1. OH adsorbed on bare α-Al2O3(1-102), coverage 0.82 per nm², intact: r2SCAN+rVV10 (remark: the gap nearly closes, so it's sensitive to the cell and method) shortest adsorbate–surface O–Al distance 1.80 Å, H-bond distance (shortest), adsorbate O-H donor, H···O acceptor 2.02 Å, largest O-H bond length change, adsorbed minus free molecule 0.003 Å